Calculated properties

HSE06 on r2SCAN geometries predicts that an O atom (neighbours Ga at 1.95 Å (which has 3 O), Zn at 1.96 Å (4 O), Ga at 1.96 Å (5 O), Zn at 2.07 Å (4 O); 3.03 Å from the defect) at an O vacancy with one H 2.8 Å away (charge -1; as H on metal; the missing O was bonded to 1 Ga and 2 Zn; the metals nearest to the vacant site are Zn at 1.5 Å, Ga at 1.6 Å, Zn at 1.9 Å, Zn at 3.2 Å and Zn at 3.5 Å) in amorphous Ga-Zn oxide (Ga:Zn = 1:5) (remark: such values missed their lab check; a learned potential made the glass; metals trap two of the electrons, and in HSE06 such forms are almost never as stable as charge +1) has a ¹⁷O NMR quadrupolar coupling parameter C_Q of -3.48 MHz and an EFG asymmetry parameter η of 0.84.
rev-vdW-DF2//r2SCAN+rVV10 gives the etch step *In + *OH + HF(g) + HF(g) → *In-F + HF(g) + H2O(g) (HF turning OH into H2O, with a second HF as the proton's relay) on hydroxylated bixbyite In2O3(111) with 3.4 bridging OH per nm² (supercell cross-section 1.78 nm²) (remark: not checked against measurements; a barrierless path may exist; a higher saddle may lie on the way; the saddle covers only a later part of the step; the saddle covers only part of the step; the saddle may be that of another motion) a reverse barrier from the adsorbed products of 0.06 eV.
HSE06 gives Al substituting for Ti (Al_Ti) in rutile (TiO2) (N↑ − N↓ equivalent to 2 μB at q = +1 and 1 μB at q = 0) (remark: depends on the cell's size) a total mass-weighted distortion ΔQ (+1/0) of 4.21 amu^½ Å and a largest shift in atomic position between the relaxed +1 and 0 charge states of 0.25 Å.
r2SCAN+rVV10//rev-vdW-DF2 gives the reaction Mo(N(CH3)2)4* → Mo(CH3NCH2)(N(CH3)2)3* + H* on Si-terminated tetragonal MoSi2(112) precovered with 19.4 Mo per nm² (cell cross-section 1.65 nm^2) (remark: the same calculation in rev-vdW-DF2 missed its lab check on clean surfaces' barriers; the clean surface was searched harder than the layer; the clean surface's value is doubtful) a change in apparent activation energy relative to the clean surface, both measured from the gas phase of -3.20 eV.
PBEsol ΔSCF on HSE06 geometries predicts that an N atom (bonded to 1 Si at 1.77 Å and 3 Ga at 1.94 to 2.00 Å; bonded to the added Si; 1.5 Å into the GaN from the interface at the Ga face (0001) of GaN) at a Ga dangling bond (backed by three N) with Si in place of the Ga (charge +1; spin moment 1 μB; 0.8 Å into the GaN from the interface at the Ga face (0001) of GaN) in a stack of SiO2 on polar-face GaN (remark: atoms' shifts narrowly missed their lab check; one small model of the interface; the mean of any spin-split line) has a ΔBE(N 1s) vs. the interior average of defect-free GaN of 0.60 eV.
PBE0-D4//rev-vdW-DF2 gives the sublimation In2(C5H9O2)2(C4H9)4(s) → In2(C5H9O2)2(C4H9)4(g) (C5H9O2 has SMILES [O-]CC1CCCO1, C4H9 has SMILES [CH2-]C(C)C) (molecular crystal, space group P-1, 1 formula unit per primitive cell, hypothetical packing copied from the Al analogue) (remark: the same calculation in rev-vdW-DF2 missed its lab check on differences between like compounds) an electronic energy change on sublimation (no vibrational terms) of 143.9 kJ/mol, a solid-to-gas enthalpy change at 298 K of 141.2 kJ/mol and a D4 London dispersion contribution to the sublimation energy (no vibrations) of 161.3 kJ/mol.
r2SCAN+rVV10 predicts that the band of the Si-O stretch of O bonded to Hf and Si (mixed with the C-C stretch of CH3 bonded to C; the higher in wavenumber of 2 such; 2 modes per cell) at the reacting site after the step O-H* + (O)2Hf(NEtMe)2* → (O)3Hf(NEtMe)* + HNEtMe (earlier: Hf(NEtMe)4 binds at O-H and loses NEtMe as HNEtMe, then the grafted group loses NEtMe as HNEtMe to another O-H) on amorphous SiO2 with 4.1 OH per nm² (1.5 nm² cell) (remark: not checked against measurements; one small patch, and a learned potential made the glass; the product may have lower forms) has an out-of-plane IR intensity per cell of 310 km/mol.
rev-vdW-DF2//r2SCAN+rVV10 gives the reaction O-H* + Ti(NMe2)4 → O-Ti(NMe2)3* + HNMe2 (first ligand exchange) on GaN(0001) with a 3:1 OH:H2O termination of the top-layer Ga atoms (periodic surface cell, 1.05 nm²) (remark: not checked against measurements; the polar slab has an unscreened field) an adsorption energy before reaction, E(adsorbed) − E(separated) of -0.64 eV.
CCSD(T)//ωB97X-D3(BJ) predicts that the gas-phase dissociation WF2Cl4 → WF2Cl3 + Cl (remark: not checked against measurements; some of this molecule's thresholds have a large triples correction) has a D_0 of 2.35 eV.
r²SCAN gives an O atom (bonded to 3 Ga; 3.14 Å from the defect) at an O vacancy (charge 0; the missing O was bonded to 2 Ga and 1 Zn; nearest metals Zn at 1.3 Å, Ga at 1.6 Å, Ga at 2.8 Å, Ga at 3.2 Å and Ga at 3.5 Å) in Ga-Zn-O in the amorphous phase (Ga:Zn at. ratio 2:1) (remark: not checked against measurements; a learned potential made the glass; includes a lasting rearrangement of the glass; with the core hole its sign may differ) an initial-state O 1s core-level binding energy shift relative to the O average in the defect-free film of 0.43 eV and a defect-induced initial-state shift in the O 1s binding energy of the same atom of -0.38 eV.
rev-vdW-DF2 predicts that an ordered monolayer of the phosphonic acid C11H26NO3P (R-PO(OH)2 → RPO3H* + ½ H2, R = 11-aminoundecyl) on adsorbate-free Ir(111) surface (surface density 5.24 molecules per nm², 1 in each cell) (remark: not checked against measurements) has a work function of the unfunctionalized surface of 5.79 eV.
rev-vdW-DF2 predicts that the band of the antisymmetric C-H stretch of CH3 bonded to Si (6 modes per cell) at the reacting site after the step SiMe3(NMe2) → SiMe3* + NMe2* on bare silver (111) substrate (supercell cross-section 1.2 nm²) (remark: not checked against measurements; the product may have lower forms) has an out-of-plane IR intensity per cell of 17 km/mol.
RPBE on rescaled r2SCAN geometries predicts that a free-standing 1.76 nm thick (100) film of AlNb3 (#223) (13-layer slab, Al/Nb-terminated on both sides) (remark: functionals differ widely on its moments) has a density of states at the Fermi level of 1.31 states/(eV atom).
r²SCAN predicts that an O atom (neighbours Ga at 1.85 Å (which has 4 O), Ga at 1.90 Å (4 O), Ga at 1.91 Å (5 O); 2.31 Å from the defect) at an O vacancy with one H 2.1 Å away (charge -1; as H on metal; the missing O was bonded to 3 Ga; the metals nearest to the vacant site are Ga at 1.5 Å, Ga at 1.7 Å, Ga at 2.5 Å, Ga at 3.5 Å and Zn at 3.5 Å) in Ga-Zn-O in the amorphous phase (Ga:Zn at. ratio 5:1) (remark: not checked against measurements; a learned potential made the glass; metals trap two of the electrons; without the cell's charged background, about 0.2 eV higher per unit of positive charge; with the core hole its sign may differ) has an initial-state O 1s core-level binding energy shift relative to the O average in the defect-free film of -0.53 eV and a defect-induced initial-state shift in the O 1s binding energy of the same atom of -0.80 eV.
PBE0-D3(BJ)/SMD//B3LYP-D4 gives B–O bond cleavage in B(OH)2-OSi(OH)3 (a borosilicate glass cluster model) by H3PO4 in aqueous solution (without additional explicit water molecules, etchant 1 mol L⁻¹, associative route) (remark: this method missed its lab check) a ΔG‡(25 °C, largest rise from reactants or any earlier minimum) of 51.8 kJ/mol and a lg(k/s⁻¹) per bond from Eyring theory at 25 °C and c(etchant) = 1 mol/L of 3.7.
ωB97M-V//ωB97X-D3(BJ) predicts that the gas-phase dissociative ionization e⁻ + Zr(NMe2)3(O2CH) → Zr(NMe2)3 + O2CH⁺ (rearranged) + 2 e⁻ (remark: not checked against measurements) has a 0 K thermochemical limit for the reaction of 13.23 eV.
transition-state theory on RPBE with PBEsol's prefactor gives one adsorbed H atom on an Zr(0001) substrate (remark: the same calculation in r2SCAN+rVV10 missed its lab check on barriers; the program warned about an electronic state; the slab's magnetism may be an artefact) a surface-diffusion hop rate per path, lowest-barrier direction, 25 °C of 6.1e+08 s⁻¹, a surface-diffusion hop rate per path, lowest-barrier direction, 100 °C of 4.7e+09 s⁻¹, a surface-diffusion hop rate per path, lowest-barrier direction, 250 °C of 5.1e+10 s⁻¹ and a surface-diffusion hop rate per path, lowest-barrier direction, 400 °C of 1.9e+11 s⁻¹.
rev-vdW-DF2 predicts that the reaction NiCp(NO)* → Ni(cyclo[CCHCHCHCH])(NO)* + H* on Si-terminated NiSi2(111) precovered with 5.2 CH3 per nm² (1.15 nm² cell) has a C-H separation at the saddle point for the dissociating bond of 1.52 Å, a TS imaginary mode frequency with a frozen slab (absolute value) of 1125 cm-1, a q_Bader(ads) at the TS of -0.87 e and a ΔZPE‡ (forward) of -0.19 eV.
HSE06 ΔSCF on r2SCAN+rVV10 geometries predicts that a Si atom (in Cl3Si; bonded to 3 Cl, and to Ge of the surface) of reacted SiCl4 (split into Cl3Si (on Ge) and Cl (on Si)) on bare Si0.5Ge0.5(100), with buckled dimers (p(2×2)) (coverage 0.82 per nm²) (remark: its lab check passed, but had no case like this; one random arrangement of the alloy; other products may be lower) has a BE(Si 2p3/2) relative to E_vac of the surface prior to adsorption (single-line experimental calibration) of 107.35 eV and an EB(Si 2p3/2) − EB(substrate Si 2p3/2) of 3.12 eV.
HSE06 predicts that the La-La pair (La_Hf–La_Hf) in ferroelectric orthorhombic HfO2 (charge -1, spin 1/2, about C1 symmetry, nucleus: Hf with 7 O at 1.99 to 2.23 Å, 2.2 Å from the atom with the most spin) (remark: this charge is never the stable one; the defect's images may have set the spin's place; the electron may be partly the host's own; the isotropic part lacks core polarization) has a ¹⁷⁷Hf principal hyperfine coupling constant (smallest in magnitude) of -22.7 MHz, a ¹⁷⁷Hf principal hyperfine coupling constant (middle by magnitude) of -23.9 MHz and a largest-magnitude principal value of the ¹⁷⁷Hf hyperfine tensor of -25.7 MHz.
HSE06 on r2SCAN geometries predicts that a recoiling Sb atom in GaSb (#216) (144-atom simulation box at 0 K, one trajectory at recoil energy 15.7 eV, 4 bonded Ga neighbours, knock-on along [0.17 -1 0.01] at 48° to the direction towards one of them, Ga atom 4.8 Å forward along the recoil axis and 1.8 Å off it) (remark: not checked against measurements) has an E_stored (relaxed defect configuration) of 1.56 eV.
HISS gives C on O's site in HfZrO4 (Pc) (on the O site with 2 Hf + 2 Zr neighbours at a mean 2.19 Å, net spin 1 μB at charge +5 and 0 μB at charge +4) (remark: it has rearranged away from the named sites; one charge is never the lowest (negative U); an unsure charge correction; a lower structure may be missing; such values missed their lab check) an Eem for electron capture at q = +5 (vertical, if radiative) of 2.47 eV and a vertical defect-to-conduction-band transition energy, initial charge +4 of 5.86 eV.
harmonic transition-state theory on rev-vdW-DF2 gives the WOF4* → WOF3* + F* step on Si-terminated t-WSi2(112) at a N(CH3)2 precoverage of 3.2 nm⁻² (cell cross-section 1.24 nm^2) (remark: this method missed its lab check on clean surfaces' barriers; DFT didn't follow the whole path; may be too fast, as any rise to the separated fragments isn't counted) a log10 k_fwd (s⁻¹) at 200 °C of 6.2, a log10 k_fwd (s⁻¹) at 300 °C of 7.2 and a log10 k_fwd (s⁻¹) at 400 °C of 7.9.
LAK ΔSCF on r2SCAN geometries predicts that an In atom (neighbours O at 2.11, 2.19, 2.19, 2.24, 2.24, 2.38 and 2.51 Å; nearest metal Ga at 3.19 Å; 3.24 Å from the defect) at interstitial H (charge +1; as a hydroxyl; nearest metals Ga at 2.3 Å, Ga at 2.4 Å, In at 2.5 Å, Ga at 3.0 Å and In at 3.0 Å) in In-Ga-O in the amorphous phase (In:Ga at. ratio 1:2) (remark: not checked against measurements; a learned potential made the glass; without the cell's charged background, about 0.2 eV higher per unit of positive charge) has an In 3d core-level shift (CLS) from the mean In binding energy in the pristine film of 0.45 eV.